Calculated properties

crystal	symmetry	theory	remark	formation energy per atom [eV/atom]
I5PRb2	I4mm	hybrid DFT (HSE06)	-	-0.9
lutetium disilicate	P21/c	DFT (PBEsol)	-	-3.3
CaS4Sb2	R-3m	SevenNet-l3i5+D3(BJ) (machine-learned potential)	-	-0.9
yttrium silver sulfide YAgS2	C2	rVV10	doubtful: it includes the strain energy of another functional's geometry	-1.4
MgAu2Ga intermetallic	P4/mmm	DFT (r2SCAN)	-	-0.4
CsRbLi2Br2Cl2	Amm2	hybrid DFT (HSE06)	-	-1.9
HgIn2Se2	R-3m	mBEEF	-	-0.5
titanium tungsten molybdenum carbide Ti2WMoC4	P2/m	r²SCAN-L	doubtful: it includes the strain energy of another functional's geometry	-0.5
Cd3SeTe2	I-4m2	PET-MAD-S 1.6+D3(BJ) (machine-learned potential)	-	-0.6
TaNb3Pt	Cmmm	DFT-LDA	doubtful: it includes the strain energy of another functional's geometry	-0.2
bismuth aluminum selenide BiAlSe3	R3m	MACE-MPA-0+D3(BJ) (machine-learned potential)	-	-0.6
As3B4P	Cm	hybrid DFT (HSE06)	-	-0.2